PBE0-D3(BJ)//ωB97X-D3(BJ) gives the gas-phase dissociative ionization e⁻ + Mo(cod)(CO)3 → Mo(cod)(CO)2 + CO⁺ + 2 e⁻ (cod: 1,5-cyclooctadiene) (remark: not checked against measurements) a thermodynamic threshold (T = 0 K) of 16.03 eV.
HSE06 predicts that C on Si's site near the interface of nitrided SiO2 on 4H-SiC(11-20) (site coordinated to 4 C in the 4H-SiC layer, at a distance of 3.7 Å from interface 2) (remark: one site in one model; one charge is only metastable; this method missed its lab check) has an optical transition level for charge -2 → -1 above EV of 4H-SiC of 2.54 eV, a Franck-Condon relaxation energy in charge state -1 after the vertical transition from -2 of 0.84 eV and a mass-weighted distortion ΔQ (-1/-2) of 1.4 amu^½ Å.
ωB97M-V//ωB97X-D3(BJ) predicts that the gas-phase dissociative electron attachment e⁻ + Ru(EtCp)(CO) → Ru(CO) + EtCp⁻ (remark: not checked against measurements) has a thermodynamic threshold (T = 0 K) of 1.92 eV.
r2SCAN+rVV10 predicts that polar orthorhombic (Pca21) Hf0.5Zr0.5O2 with Gd on 12.5% of the cation sites and compensating vacancies on 3.12% of the O sites ((001) film at -2% biaxial strain, one quasi-random Hf14Zr14Gd4O62 cell) has a V per cation of 33.51 Å3, a mean polar off-site displacement of the anion sublattice from fluorite of 0.244 angstrom and an in-plane film stress, averaged over the two in-plane directions (tensile > 0) of -9.0 GPa.
PBEsol gives La₃Ru₈B₆ in Fmmm, No. 69 (r2SCAN-relaxed structure, a < b < c) a mean Fermi velocity vF of 2.72 ×10⁵ m/s.
r2SCAN+rVV10//rev-vdW-DF2 gives adsorbed Si₃H₈ on Si-terminated tetragonal MoSi₂(112) (remark: the same calculation in rev-vdW-DF2 missed its lab check on binding energies) a harmonic free energy of adsorption at 10 Pa and 200 °C of 0.70 eV, a harmonic free energy of adsorption at 10 Pa and 300 °C of 0.94 eV and a harmonic free energy of adsorption at 10 Pa and 400 °C of 1.18 eV.
r2SCAN+rVV10 predicts that the reaction C5HF6O2* + H2O → Hhfac + OH* at a full inhibitor layer of hexafluoroacetylacetone (enol) (bound by Hhfac → C5HO2F6* + ½ H2; 2.7 per nm²) on Cu (111), bare (lateral cell area: 1.48 nm²) (remark: this method missed its lab check on layers' densities and losses; includes a rearrangement of the surface) has an activation barrier from the adsorbed state of 0.74 eV.
r2SCAN + transition-state theory with a kT/h prefactor predicts that oxygen vacancy near the a-Al₂O₃/a-InGaZn₄O₇ interface (5.1 Å into the amorphous Al2O3 from interface 2, total charge +1, reaction: H in the O vacancy → the vacancy + H on a nearby anion) (remark: one path at one site in one model; may include a change elsewhere in the stack; not checked against measurements) has a log10 kf (kf in s⁻¹, ZPE-corrected) at 125 °C of -17.7, a log10 kf (kf in s⁻¹, ZPE-corrected) at 400 °C of -4.9, a log10 of the reverse-reaction rate per second with zero-point vibrational energy correction, 125 °C of 3.0 and a log10 of the reverse-reaction rate per second with zero-point vibrational energy correction, 400 °C of 7.3.
rev-vdW-DF2 gives the decomposition of surface-bound Ta(CH₃)₃ to surface-bound Ta(CH₃)₂ and CH₃ on silicon-terminated TaSi₂(101̄2) (remark: this method missed its lab check; the surface itself rearranges) an activation energy from the adsorbed reactant of 0.44 eV.
r2SCAN+rVV10 on rescaled r2SCAN geometries gives H trapped at a vacancy of Si in TiSi₂ (titanium disilicide) in Fddd, No. 70 (H coordinated by 1 Si and 2 Ti) (remark: not checked against measurements) a vacancy trapping energy of interstitial hydrogen neglecting zero-point energy (positive when trapping is favorable) of 0.78 eV and a zero-point-corrected vacancy binding energy E_bind of interstitial H (ZPE from r2SCAN, positive when binding is favorable) of 0.81 eV.
one-shot HSE06 on r2SCAN+rVV10 orbitals and geometries predicts that a substrate-free ultrathin HfO₂ film (polar orthorhombic Pmn21 parent phase, (100) orientation, 8 cation layers) (3.4 x 5.1 x 3.8 Å reference cell for hkl, uncovered surfaces) (remark: not checked against measurements) has a surface energy γ (mean of both faces) of 1.81 J/m², a relative energy ΔE referenced to monoclinic P21/c bulk of 686.6 meV per cation and an energy of the parent bulk crystal relative to the bulk monoclinic (P21/c) phase of 136.2 meV per cation.
unimolecular rate theory on ωB97M(2)//PBE0-D3(BJ) predicts that gaseous CH3NNH (10 Pa in 100 Pa N₂) (remark: the same calculation in ωB97M-V missed its lab check on main-group rates) has a log10(k_max / s⁻¹) for total one-step unimolecular decomposition at 100 °C, with k_max an upper bound of -15.8, a log10(k_max / s⁻¹) for total one-step unimolecular decomposition at 200 °C, with k_max an upper bound of -9.7, a log10(k_max / s⁻¹) for total one-step unimolecular decomposition at 300 °C, with k_max an upper bound of -5.7, a log10(k_max / s⁻¹) for total one-step unimolecular decomposition at 400 °C, with k_max an upper bound of -3.0 and a T at which k_uni,max = 0.01 s⁻¹ (upper bound, all one-step unimolecular decomposition channels) of 450 °C.